First-principles data

Formula & Space group & System & Theory & Remark & Surface energy [J m-2] \\
\hline
(11-20)-oriented Hf4C3N surface & R-3m & d_slab = 6.6 Å & PBEsol & doubtful: it includes the strain energy of another functional's geometry & 3.68 \\